According to r2SCAN on HSE06 geometries, N on O's site next to N on O's site in wurtzite ZnO in P63mc (charge -1, spin 1/2, about Cs symmetry, nucleus: Zn with 1 N at 1.93 Å and 3 O at 2.00 to 2.01 Å, 1.93 Å from the atom with the most spin, mean of 2 alike) has a quadrupole coupling constant of ⁶⁷Zn of -19.6 MHz and a net spin within the atom's Voronoi cell of 0.007 electrons.
According to PBEsol on HSE06 geometries, a zinc-on-gallium antisite defect paired with magnesium substituting for zinc in IGZO in P2/m (Ga and Zn ordered in rows, charge 0, spin 1/2, about C1 symmetry, nucleus: Zn with 4 O at 1.94 to 1.99 Å, part of the defect, 2.54 Å from the atom with the most spin) has a quadrupole coupling constant of ⁶⁷Zn of 6.89 MHz and a net spin within the atom's Voronoi cell of 0.029 electrons.